Crystal, Symmetry, Case, Method, Remark, Result
Nb on Mo's site beside F on S's site in free-standing monolayer 2H-MoS2, -, -, r2SCAN+rVV10, not checked against measurements, "formation energy when neutral (from bcc Nb, F2 gas, bcc Mo and α-S) -2.67 eV"
Al7BN8, Cm, "titanium in an interstitial position (Ti_{i}), alloy with an ordered atomic arrangement", DD-RSH-CAM, a lower state may be missing; the guest may have taken a host atom's site; this method missed its lab check on levels, "PL FWHM (300 K, hole capture, initial charge +1) 0.65 eV"
"(Sr, Hf)-codoped w-GaN with Sr on 8.33% and Hf on 8.33% of cation sites", -, "stress-free, Ga40Sr4Hf4N48 SQS supercell, one configuration, monodomain", r2SCAN+rVV10, this method missed its lab check, "d33 4.6 pm/V; d31 -2.2 pm/V; d15 -4.3 pm/V; thin-film piezoelectric coefficient d33,f along c, substrate-clamped 3.09 pm/V"
SiH3F* scission to SiH3* + F* on Si-terminated ZrSi2 (021) (axis convention c < a < b), -, -, harmonic transition-state theory on r2SCAN+rVV10//rev-vdW-DF2, the same calculation in rev-vdW-DF2 missed its lab check on barriers; DFT didn't follow the whole path, "decadic logarithm of the forward rate coefficient in s⁻¹ at 200 °C 7.0; decadic logarithm of the forward rate coefficient in s⁻¹ at 300 °C 7.8; decadic logarithm of the forward rate coefficient in s⁻¹ at 400 °C 8.4; lg(k_rev/s⁻¹) at 300 °C, site-normalised, unit coverages -2.1; log10 γ at 300 °C, γ = reaction probability per gas-surface collision -3.8"
a-InGaZnO (In:Ga:Zn = 1:1:2), -, "Zn atom (bonded to 4 O; 3.67 Å from the defect) at interstitial H (charge -1; as H on metal; nearest metals Ga at 1.7 Å, Zn at 2.2 Å, In at 2.2 Å, Zn at 2.8 Å and In at 3.1 Å)", r2SCAN, "not checked against measurements; a learned potential made the glass; usually not the lowest form at this charge; without the cell's charged background, about 0.2 eV higher per unit of positive charge; with the core hole its sign may differ", initial-state Zn 1s binding energy relative to the average for zinc in the defect-free film -0.32 eV; initial-state Zn 1s core-level binding energy shift relative to the same atom in the defect-free structure 0.00 eV
amorphous In-Ga mixed oxide with a molar In-to-Ga ratio of 1:5, -, "O atom (of a hydroxyl; neighbours Ga at 1.91 Å (which has 5 O), Ga at 1.96 Å (5 O); H at 0.986 Å; 0.99 Å from the defect) at interstitial H (charge -1; as a hydroxyl; nearest metals Ga at 2.4 Å, Ga at 2.5 Å, Ga at 2.5 Å, Ga at 2.7 Å and Ga at 2.8 Å)", r2SCAN, "not checked against measurements; a learned potential made the glass; metals trap two of the electrons, and in HSE06 such forms are almost never as stable as charge +1; without the cell's charged background, about 0.2 eV higher per unit of positive charge; with the core hole its sign may differ", initial-state O 1s binding energy relative to the average for oxygen in the defect-free film 0.69 eV; initial-state O 1s core-level binding energy shift relative to the same atom in the defect-free structure 0.92 eV
ditungsten carbide, P-31m, "nitrogen in an interstitial position (N_{i}), alternative low-energy N site with 6 W + 1 C neighbours, host C atoms pushed off their lattice sites, 2.02 Å from the closest ideal W site", r2SCAN, -, shortest N-W interatomic distance 2.09 Å; shortest N-C interatomic distance 2.63 Å; N displacement from the center of the nearest C vacancy 2.2 Å
tungsten mononitride, Pm-3m, "helium in an interstitial position (He_{i}), lowest-energy site, He coordinated by 6 N, relative to He gas", RPBE on rescaled r2SCAN geometries, not checked against measurements, solution energy E_sol excluding zero-point energy 1.75 eV; energy of dissolution (r2SCAN ZPVE included) 1.88 eV
amorphous Ga-Zn oxide (Ga:Zn = 1:2), -, "O atom (bonded to 2 Ga and 2 Zn at 1.87 to 2.25 Å), defect-free, quenched sample 7", r2SCAN with semicore states, such values missed their lab check; a learned potential made the glass, ¹⁷O quadrupolar coupling constant C_Q -3.99 MHz
subsurface N_i in Ru(10-10), -, "10.1 N/nm² adlayer (7 per cell), weakest-bound atom placed in its most stable position at most 2.15 Å beneath the surface, all others adsorbed", r2SCAN+rVV10 on rescaled rev-vdW-DF2 geometries, "the same calculation in rev-vdW-DF2 missed its lab check on pure metals; metastable, as a structure with another adatom moved lies lower; reference state: metastable, as a structure with two adatoms bonded lies lower", ΔE relative to on-surface N 0.57 eV
gas-phase dissociation Mn(EtCp)(OH)⁺ → Mn(OH)⁺ + EtCp, -, -, ωB97M-V//ωB97X-D3(BJ), not checked against measurements, dissociation energy (T = 0 K) 3.21 eV
"the aqueous conversion of [Ga(C5H10NO2S)(H2O)4]²⁺ (octahedral, singlet, ligand bound by 1 amine N and 1 carboxyl O) to [Ga(C5H11NO2S)(OH)(H2O)4]²⁺ (octahedral, singlet, ligand bound by 1 carboxyl O, protonated at amine N)", -, "balanced by liquid water; ligand, in any protonation state: L-methioninate", ωB97M-V/SMD//B3LYP-D4 with 12 explicit outer waters and a learned potential's vibrations, not checked against measurements; unsure by about 10 kJ/mol, standard Gibbs free energy change at 25 °C 11.0 kJ mol⁻¹